Simulation summary

hexagonal ZnPbTi4N2 (P-6m2, hexagonal) by vdW-DF3-opt2 -> density of states within about 0.4 eV of the Fermi energy 0.589 states/eV per atom
monoclinic HfSn4S9Se (Cm, monoclinic), sheet, layer count 1 by r2SCAN+D3(BJ) -> cleavage energy 0.3 J/m2
ZrNi4Ag (F-43m), Au substituting for Ag, 1 in 4 by optB88-vdW -> density of states within about 0.4 eV of the Fermi energy 0.752 states/eV per atom
monoclinic HgZnTe2 (P2, monoclinic), Cd on the Zn site (CdZn) (site 2 of 2), site fraction 1/6 by LDA (remark: doubtful: it includes the strain energy of another functional's geometry) -> ΔE_sub 0.1 eV
kesterite-type Cu2ZnSnS4, Sc on the Sn site (ScSn), site fraction 1/4 by HSE -> calculated largest spacing between adjacent energy levels near the Fermi level 1.499 eV, calculated gap between the highest occupied and lowest unoccupied levels 0.000 eV
rhombohedral La2CoIr3 (R-3m, rhombohedral) by r²SCAN -> V/N 18 A^3/atom
CsSc2F7 (Cmmm), neutral F interstitial, 30-atom cell, from the pure elements by GGA-PBEsol -> ΔE_f 0.5 eV
trigonal SrCa2N2 (11-20) surface (P-3m1, trigonal), 11.8 Å thick by r²SCAN -> ionization potential (IP) 2.8 eV
tetragonal Sc2AgZn (P4/mmm, tetragonal), Ti on the Sc site (TiSc), site fraction 1/16 by HSE -> density of states within about 0.4 eV of the Fermi energy 0.531 states/eV per atom, electron spin polarization in an energy window around E_F 1.46 %, total magnetization of the cell 2.455 μ_B, maximum spin magnetic moment on a single atom 1.573 μ_B
monoclinic Te2PtS6 (C2/m, monoclinic) by rev-vdW-DF2 -> enthalpy of formation -0.2 eV/atom
TaW2S6 (Cm), sheet, 2 layers by r2SCAN+D3(BJ) -> density of states within about 0.2 eV of the Fermi energy 0.295 states/eV per atom
LaY2AlC (P2/m) by GGA-PBEsol -> density of states within about 0.4 eV of the Fermi energy 0.603 states/eV per atom
In2Ga2S3Se (R3m), neutral Se vacancy, 32-atom cell, from the pure elements by LDA (remark: doubtful: it includes the strain energy of another functional's geometry) -> ΔE_f 3.1 eV
rhombohedral Ir3Zn2 (10-11) surface (R-3m, rhombohedral), 7.1 Å thick by HSE -> density of states within about 0.2 eV of the Fermi energy 0.493 states/eV per atom
FePd8 (I4/mmm), (110) surface, 11.6 Å film by r²SCAN -> average nearest-neighbour interatomic distance 2.685 Å, slab thickness between the outermost nuclei 9.601 Å, shortest interatomic distance d_min 2.660 Å
Au4Ag (C2/m), (110) surface, 3.4 Å film by r2SCAN+SOC -> calculated energy band gap 0.0 eV